First-principles data

monoclinic TiVO<sub>3</sub>(100) (P2<sub>1</sub>/m), 9.1 Å film; r2SCAN meta-GGA (remark: doubtful: the cells may be in different spin or electronic states, so their differences needn't come from the stated change); surface energy 1.20 J/m²
Zr3Ga5 (Cmcm), (100) surface, 8.8 Å film; PET-OMAD-S (machine-learned potential); surface energy 1.89 J/m²
trigonal TiSi<sub>3</sub>TaC<sub>5</sub> (P3m1); r2SCAN meta-GGA; a 3.186 Å; cell parameter along the c axis 13.28 Å
orthorhombic Fr<sub>2</sub>Te<sub>3</sub>(110) (Cmc2<sub>1</sub>), 6.9 Å film; HSE06 hybrid DFT; E<sub>vac</sub> − E<sub>CBM</sub> 2.41 eV
tetragonal Ag<sub>2</sub>CuSbSe<sub>4</sub>(100) (I-42m), 8.6 Å film; r2SCAN meta-GGA; surface energy 0.49 J/m²
tetragonal Sc<sub>5</sub>Ag<sub>4</sub>Al(110) (P4/mmm), 4.8 Å film; HSE06 hybrid DFT; calculated band gap 0.00 eV
TaPd3 (Pmmn), (001) surface, 4.8 Å film; r2SCAN meta-GGA; surface energy 1.75 J/m²
monoclinic Sc<sub>4</sub>Al<sub>3</sub>N<sub>7</sub> (C2/m), Zn-on-Al substitution (ZnAl) (site 1 of 2), 1 in 9; r2SCAN+SOC; ΔE<sub>sub</sub> 3.90 eV
scheelite-type zirconium silicate, Cd-on-Si substitution (CdSi), 1 in 8; r2SCAN meta-GGA; a 4.813 Å; cell parameter along the c axis 10.58 Å; average nearest-neighbor distance at the 4-coordinate dopant site 2.066 Å; lattice volume change on a per-atom basis 3.553 %
orthorhombic Ba<sub>3</sub>Sr<sub>2</sub>Ca (Cmmm); HSE06 hybrid DFT (remark: doubtful: it includes the strain energy of another functional's geometry); E<sub>f</sub> 0.03 eV/atom
orthorhombic Ni<sub>5</sub>Al<sub>3</sub>(100) (Pbam), 9.9 Å film; r2SCAN-L; electronic density of states near the Fermi level (within about 0.2 eV) 0.556 states/eV per atom
tetragonal ordered Hf<sub>0.8</sub>Zr<sub>0.2</sub>C(001) (I4/m), 9.2 Å film; r2SCAN meta-GGA (remark: doubtful); electron work function 3.89 eV
Hf3Au5 (P4/mmm), neutral Au vacancy (site 2 of 3), 32-atom cell; r2SCAN meta-GGA; electronic density of states near the Fermi level (within about 0.4 eV) 0.501 states/eV per atom
orthorhombic Li<sub>6</sub>AsBi (Amm2); r2SCAN meta-GGA; V/N 18.3 Å3/atom
Sr8RhAu2 (C2/m), Pt substituting for Au, 1 in 6; r2SCAN+SOC; electronic density of states near the Fermi level (within about 0.4 eV) 0.635 states/eV per atom
rhombohedral Ga<sub>4</sub>Al<sub>2</sub>N<sub>3</sub>As<sub>3</sub> (R3); DFT (PBEsol); E<sub>f</sub> -0.30 eV/atom
cubic Hf<sub>3</sub>ZrCo<sub>4</sub>Ni<sub>4</sub>Zn<sub>4</sub> (P-43m); r2SCAN meta-GGA; electronic density of states near the Fermi level (within about 0.4 eV) 0.678 states/eV per atom; E<sub>mix</sub> (ref. ZrCoNiZn and HfCoNiZn, both F-43m) 0.373 meV atom⁻¹
tetragonal Nb<sub>5</sub>W<sub>3</sub>(110) (P4/mmm), 6.8 Å film; HSE06 hybrid DFT; calculated band gap 0.00 eV
Cu3Au-type Pt<sub>3</sub>In, vanadium-on-In substitution, 1 in 8; DFT (PBEsol); ΔE<sub>sub</sub> -0.84 eV
Ba2SrRuO5 (Immm); PBEsol+DMFT; largest persistent d-electron local moment in the paramagnet 1.238 μB; highest instantaneous on-site magnetic moment of the d electrons 1.841 μB; quasiparticle mass enhancement 2.985
orthorhombic Ru<sub>5</sub>Pt<sub>3</sub> (Cmm2), neutral vacant Ru site (VRu) (next to 4 Pt and 8 Ru), 32-atom cell; optB88-vdW; electronic density of states near the Fermi level (within about 0.4 eV) 1.202 states/eV per atom
OsTe2 (Pnnm), (010) surface, 12.8 Å film; DFT-LDA; E<sub>vac</sub> − E<sub>CBM</sub> 4.81 eV
tetragonal Hf<sub>4</sub>TiCN<sub>4</sub> (I4/m), neutral N self-interstitial (N<sub>i</sub>), 30-atom cell, from the pure elements; r2SCAN meta-GGA; formation energy E<sub>f</sub> 2.85 eV
rhombohedral Ru<sub>5</sub>Co (R32), neutral vacant Co site (VCo), 24-atom cell, Ru-rich; DFT (PBEsol); formation energy E<sub>f</sub> 2.78 eV
orthorhombic Pd<sub>2</sub>Cu<sub>7</sub>Sn<sub>3</sub> (Imm2); BEEF-vdW; electronic density of states near the Fermi level (within about 0.4 eV) 0.308 states/eV per atom
orthorhombic ordered Ga<sub>0.875</sub>Al<sub>0.125</sub>Sb (Amm2), Ge-on-Ga substitution (GeGa) (site 3 of 4), 1 in 14; PET-MAD-S 1.6 (machine-learned potential); ΔE<sub>sub</sub> 0.86 eV
tetragonal Sc<sub>3</sub>AgIn<sub>2</sub>(110) (P4/mmm), 7.1 Å film; HSE06 hybrid DFT; calculated band gap 0.00 eV
InAlPSb (R3m), (11-20) surface, 6.3 Å film; HSE06 hybrid DFT; calculated band gap 0.85 eV
cubic Ti<sub>2</sub>Ir<sub>6</sub>B (Fm-3m), Sc-on-Ti substitution (ScTi), 1 in 8; r2SCAN meta-GGA; electronic density of states near the Fermi level (within about 0.4 eV) 0.335 states/eV per atom
monoclinic In<sub>5</sub>GaP<sub>3</sub>As<sub>3</sub> (Cm); r2SCAN meta-GGA; a 13.92 Å; b 4.194 Å; cell parameter along the c axis 11.87 Å
tetragonal MnPd<sub>8</sub>(100) (I4/mmm), 8.2 Å film; DFT (PBEsol); electronic density of states near the Fermi level (within about 0.2 eV) 1.528 states/eV per atom; degree of spin polarisation around E<sub>F</sub> 4.27 %; highest spin magnetic moment among all atomic sites 3.941 μB
CeRh2Ge2 (I4/mmm), (100) surface, 4.1 Å film; DFT (PBEsol) (remark: doubtful); degree of spin polarisation around E<sub>F</sub> 49.08 %; highest spin magnetic moment among all atomic sites 0.295 μB